ωB97X gives BaPb4SnS6 (C2/m, #12) (remark: doubtful: it includes the strain energy of another functional's geometry) an energy of mixing ΔE_mix (reference states: Ba5SnS6 and Pb5SnS6, both in space group C2/m) of -5.747 meV per atom.